We ran r2SCAN on Na₃BaMgSn (space group P4/nmm) and found that its calculated band-gap energy is 0.00 eV. We ran r2SCAN+rVV10 on CrTeI (space group I41md) and found that its calculated band-gap energy is 0.61 eV. We ran r2SCAN+rVV10 on KCuS (space group Pnma) and found that its calculated band-gap energy is 1.78 eV. We ran HSE06 on Al₅AsO₉ (space group Cmc2₁) and found that its calculated band-gap energy is 5.96 eV. When NaCa₄Nb₃S₁₂ (space group P2₁/c) is calculated with HSE06, the calculated band-gap energy is 3.10 eV. When CsAuO2 (space group Cmcm) is calculated with G0W0 with spin-orbit coupling, the calculated band-gap energy is 4.06 eV. When Cs₂LiGaF₆ (space group P3̄m1) is calculated with HSE06, the calculated band-gap energy is 8.81 eV. When TlBa2BiS4 (space group P2/c) is calculated with r2SCAN+rVV10, the calculated band-gap energy is 1.96 eV. We ran HSE06 on Ac₂Zr₃O₉ (space group P2/c) and found that its calculated band-gap energy is 5.17 eV. When CsNbMoO6 (space group Cc) is calculated with DD-r2SCANH with spin-orbit coupling, the calculated band-gap energy is 4.83 eV. We ran HSE06 on BaTiO₃ (space group C222₁) and found that its calculated band-gap energy is 3.65 eV. Experiment gives BaTiO3 (P4mm) a band gap of 3.23 eV. We ran HSE06 on Cs₂Ag₃Br₇ (space group Pm) and found that its calculated band-gap energy is 1.89 eV. When TlAsSe₂ (space group Cm) is calculated with HSE06, the calculated band-gap energy is 0.49 eV. We ran HSE06 on Rb₂SbClF₄ (space group Cmcm) and found that its calculated band-gap energy is 5.38 eV. When CsGeClF₂ (space group P2₁/m) is calculated with HSE06, the calculated band-gap energy is 4.48 eV. We ran PBEsol on TaRu₂Al₂ (space group I4/mmm) and found that its calculated band-gap energy is 0.00 eV. When CaPdF₄ (space group I4₁/a) is calculated with HSE06, the calculated band-gap energy is 3.30 eV. When NaLaSnSe4 (space group Pmc21) is calculated with r2SCAN+rVV10, the calculated band-gap energy is 0.23 eV. When CsYZnTe₃ (space group Cmcm) is calculated with HSE06, the calculated band-gap energy is 2.18 eV. We ran HSE06 on In₂Si₂O₇ (space group C2/m) and found that its calculated band-gap energy is 4.77 eV. We ran HSE06 on Nb₃SeBr₇ (space group P3m1) and found that its calculated band-gap energy is 1.55 eV. When Rb₂GeI₂Br₂ (space group Fmm2) is calculated with HSE06, the calculated band-gap energy is 1.73 eV. When PbI₂ (space group Fm3̄m) is calculated with HSE06, the calculated band-gap energy is 2.37 eV. In the lab, PbI2 (2H, P-3m1) shows a band gap of 2.55 eV (series limit of Wannier exciton lines, optical absorption). When MgCdPtO₄ (space group Imma) is calculated with r2SCAN, the calculated band-gap energy is 1.37 eV.